Crystal & Symmetry & Theory & Result \\
\hline
Rb$_{3}$Au$_{7}$ & No. 65 & DFT (r2SCAN) & Im ε$_{inter}$ at ħω = 0.5 eV 24; Im ε$_{inter}$ at ħω = 0.75 eV 12; Im ε$_{inter}$ at ħω = 1 eV 11; Im ε$_{inter}$ at ħω = 1.25 eV 11; Im ε$_{inter}$ at ħω = 1.5 eV 7.8; Im ε$_{inter}$ at ħω = 2 eV 7.5 \\
YSnS & P4/nmm & DFT (r2SCAN) & Im ε$_{inter}$ at ħω = 3 eV 13; Im ε$_{inter}$ at ħω = 5 eV 6.5 \\
Hf4ON & P21/c & DFT (r2SCAN) & Im ε$_{inter}$ at ħω = 3 eV 11; Im ε$_{inter}$ at ħω = 5 eV 7.7 \\
Ti$_{5}$Zn$_{3}$ & No. 123 & DFT (r2SCAN) & Im ε$_{inter}$ at ħω = 0.5 eV 27; Im ε$_{inter}$ at ħω = 0.75 eV 27; Im ε$_{inter}$ at ħω = 1 eV 30; Im ε$_{inter}$ at ħω = 1.25 eV 31; Im ε$_{inter}$ at ħω = 1.5 eV 32; Im ε$_{inter}$ at ħω = 2 eV 26 \\
MgGaSn4 & P21/c & DFT (r2SCAN) & Im ε$_{inter}$ at ħω = 0.5 eV 212; Im ε$_{inter}$ at ħω = 0.75 eV 120; Im ε$_{inter}$ at ħω = 1 eV 86; Im ε$_{inter}$ at ħω = 1.25 eV 61; Im ε$_{inter}$ at ħω = 1.5 eV 47; Im ε$_{inter}$ at ħω = 2 eV 26 \\
CuAu$_{2}$ & No. 139 & DFT (r2SCAN) & Im ε$_{inter}$ at ħω = 0.5 eV 38; Im ε$_{inter}$ at ħω = 0.75 eV 16; Im ε$_{inter}$ at ħω = 1 eV 6.5; Im ε$_{inter}$ at ħω = 1.25 eV 3.4; Im ε$_{inter}$ at ħω = 1.5 eV 1.9; Im ε$_{inter}$ at ħω = 2 eV 6.4 \\
Ti$_{6}$Ir$_{5}$Cu & No. 65 & DFT (r2SCAN) & Im ε$_{inter}$ at ħω = 3 eV 21; Im ε$_{inter}$ at ħω = 5 eV 14 \\
Ca$_{4}$Sb$_{3}$ & No. 220 & r2SCAN+rVV10 & Im ε$_{inter}$ at ħω = 3 eV 13; Im ε$_{inter}$ at ħω = 5 eV 10 \\
Ga2CrTe4 & P-3m1 & r2SCAN+rVV10 & Im ε$_{inter}$ at ħω = 0.5 eV 5.5; Im ε$_{inter}$ at ħω = 0.75 eV 3.4; Im ε$_{inter}$ at ħω = 1 eV 3.6; Im ε$_{inter}$ at ħω = 1.25 eV 5.5; Im ε$_{inter}$ at ħω = 1.5 eV 4.4; Im ε$_{inter}$ at ħω = 2 eV 5.0 \\
PrHg & No. 221 & DFT (r2SCAN) & Im ε$_{inter}$ at ħω = 3 eV 12; Im ε$_{inter}$ at ħω = 5 eV 6.1 \\
Cu3Ag & C2/m & DFT (r2SCAN) & Im ε$_{inter}$ at ħω = 0.5 eV 30; Im ε$_{inter}$ at ħω = 0.75 eV 7.3; Im ε$_{inter}$ at ħω = 1 eV 2.8; Im ε$_{inter}$ at ħω = 1.25 eV 1.4; Im ε$_{inter}$ at ħω = 1.5 eV 0.89; Im ε$_{inter}$ at ħω = 2 eV 5.8 \\
La4SiPTe2 & P2/m & r2SCAN+rVV10 & Im ε$_{inter}$ at ħω = 3 eV 8.5; Im ε$_{inter}$ at ħω = 5 eV 8.6 \\